First-principles data

compound & symmetry & method & shear modulus [GPa] & modulus of elasticity [GPa] & expt. \\
\hline
Pb2TeO5 & C2/c & r2SCAN+rVV10 & 37 & 97 & - \\
Ta5Mo & P4/mmm, No. 123 & LDA & 71 & 193 & - \\
PbNb2O6 & C2/m, No. 12 & r2SCAN & 45 & 116 & PbNb2O6 (phase not stated): Young's modulus = 29 GPa (ceramic, 298 K) \\
Heusler Co2TiGe & - & r2SCAN & 99 & 255 & - \\
Sr2NbO4 & Cmce, No. 64 & r2SCAN & 62 & 161 & - \\
Tl2PdBr4 & P4/mmm, No. 123 & r2SCAN+rVV10 & 9 & 23 & - \\
YbCl2 & Pbca, No. 61 & r2SCAN & 19 & 48 & - \\
BaAuGa2Ge & I4mm, No. 107 & r2SCAN & 29 & 75 & - \\
Zr3GeN2 & P6_3/mmc, No. 194 & r2SCAN & 102 & 260 & - \\
VCr2B4 & Immm, No. 71 & r2SCAN & 222 & 501 & - \\
half-Heusler MgCuSb & - & r2SCAN & 44 & 110 & - \\
La5Bi3 & P6_3/mcm, No. 193 & PBEsol & 26 & 68 & - \\
NaGaGe2O6 clinopyroxene & - & r2SCAN+rVV10 & 54 & 139 & - \\
MnTa4C2S4 & R-3m, No. 166 & r2SCAN+rVV10 & 61 & 150 & - \\
ZnInAsTe & Pmm2, No. 25 & r2SCAN+rVV10 & 26 & 66 & - \\
Ag2CdSiTe3Se & Cm, No. 8 & r2SCAN+rVV10 & 14 & 38 & - \\
defect chalcopyrite HgIn2Te4 & I-4, No. 82 & r2SCAN+rVV10 & 15 & 38 & - \\
Tb2Co2Al & Immm & r2SCAN & 30 & 79 & - \\
Sr3La4O9 & Cc, No. 9 & r2SCAN & 46 & 118 & - \\
Cd2ZnS3 & Imm2 & r2SCAN+rVV10 & 21 & 57 & - \\
Ti2Ge & I4/mcm, No. 140 & r2SCAN+rVV10 & 102 & 247 & - \\
ordered Hg0.5Cd0.5Se & P-42_1m, No. 113 & r2SCAN+rVV10 & 14 & 36 & - \\
Ba8Bi4O3 & I4/mmm, No. 139 & r2SCAN+rVV10 & 15 & 40 & - \\
ScNbNi6 & Pmm2 & r2SCAN & 75 & 200 & - \\
CaAl2Sb2O7 & R32, No. 155 & r2SCAN+rVV10 & 30 & 79 & - \\
BaAl2Te2Se2 & Cccm & r2SCAN+rVV10 & 17 & 43 & - \\
Nb5Ga3 & I4/mcm, No. 140 & r2SCAN & 85 & 220 & - \\
TiMnBe4 & F-43m, No. 216 & r2SCAN & 142 & 311 & - \\
MAX-phase Ti2GeC & - & r2SCAN & 114 & 279 & - \\
Ta5Ru & C2/m, No. 12 & r2SCAN & 88 & 233 & - \\
Rb8Li8Mg7TiO16 & P1, No. 1 & r2SCAN & 26 & 67 & - \\
YPd5Au2 & I4/mmm & r2SCAN & 46 & 126 & - \\